## LaSbSc2O6 [R32], pressure: 8 GPa
PET-MAD-S 1.6 (machine-learned potential) results
volume: 12.4 Å³ per atom